Calculations on a neutral v_Cr center (4-fold site) in Cr3LiO8 (Pnnm, No. 58) (48 atoms per supercell) with r2SCAN (remark: not the ground state) yield a theoretical gap between filled and empty levels of 0.066 eV.
Calculations on a Pd_Pt center (5-fold site) in Pt2MoSi3 (Pmc21, No. 26) (12.5% Pd substitution) with PBEsol yield a lattice constant a of 3.476 Å, a lattice constant b of 9.160 Å, a lattice constant c of 5.486 Å, a mean distance from the doped site to its 5 nearest neighbours of 2.454 Å and a change in volume per atom of -0.174 %.
Calculations on AlGa2InO6 (Cm, No. 8) with PBEsol yield a density of 5.657 g/cm³, a mean distance to the nearest neighbour of 1.880 Å, a lattice constant a of 12.42 Å, a lattice constant b of 3.096 Å, a lattice constant c of 5.918 Å and a β of the conventional cell of 103.3 °.
Calculations on Ni2CoTi3GeSi2 (Pm, No. 6) with PBEsol yield a formation energy of -0.81 eV/atom.
Calculations on a (001)-oriented surface of CrB-type calcium monosilicide (Cmcm, No. 63) (slab thickness = 9.7 Å) with PBE yield a mean distance to the nearest neighbour of 2.751 Å, a distance between the film's outermost nuclei of 8.249 Å and a shortest distance between two atoms of 2.380 Å.
Calculations on a neutral La_Sr center in RuLaSr2O6 (R-3, No. 148) (30 atoms per supercell) with r2SCAN (remark: not the ground state) yield a net spin moment of the cell of 8 μB and a largest spin moment on one atom of 1.527 μB.
Calculations on MgBaLi2AsPO8 (P3, No. 143) with HSEsol (remark: doubtful: it includes the strain energy of another functional's geometry) yield an energy of mixing from Li2BaMgP2O8 and Li2BaMgAs2O8 in the P-3 structure of 5.607 meV/atom.
Calculations on a (110)-oriented surface of InScN2 (P4/mmm, No. 123) (slab thickness = 6.8 Å) with rSCAN yield an electron affinity of 3.74 eV.
With r2SCAN, we obtain for a P_O center (next to 1 Hf and 2 Ti) in Ti3Hf3N4O6 (Amm2, No. 38) (substituted fraction x = 1/18) (remark: doubtful) a substitution energy of 6.54 eV.
Calculations on a 2D form of WSeTe (Pnnm, No. 58) (N = 2 layers) with rev-vdW-DF2 yield an electron affinity of 3.85 eV.
With PBE+D3, we obtain for a (001) thin film of CdO (cadmium monoxide) (t ≈ 12 Å, outermost Cd atoms replaced with Sr) an electron affinity of 2.27 eV.
With LDA, we obtain for a N_O center (next to 4 Y) in LaYO3 (lanthanum yttriate) (P-3m1, No. 164) (substituted fraction x = 1/18) a lattice constant a of 3.762 Å, a lattice constant c of 11.67 Å, a mean distance from the doped site to its 4 nearest neighbours of 2.256 Å and a change in volume per atom of 0.568 %.